compound  case  functional  remark  result
gas-phase reaction SbMe2(OMe) → SbMe2 + OMe  -  a collision-limit estimate on ωB97M(2)//PBE0-D3(BJ)  not checked against measurements  log10 of an upper bound on the high-pressure rate constant in s⁻¹ (200 °C) -14.5; log10 of an upper bound on the high-pressure rate constant in s⁻¹ (300 °C) -8.8; log10 of an upper bound on the high-pressure rate constant in s⁻¹ (400 °C) -4.8
amorphous organosilicate dielectric (SiCOH) averaging 0.33 methyl groups per silicon atom (simulated as Si<sub>30</sub>C<sub>10</sub>O<sub>55</sub>H<sub>30</sub>)  one HF molecule, in the limiting constriction of one cell, whose centre lies 1.54 Å from the nearest atom of the undistorted network, shortest contact 2.21 Å for H···O  r²SCAN+rVV10  the glass is a bond-switching model  length of the hop over the barrier 4.1 Å; largest net move of an atom of the glass in the hop over the barrier 0.3 Å; barrier of that single hop from its shallower side (at coarser settings) 0.19 eV; barrier of that single hop from its deeper side (at coarser settings) 0.33 eV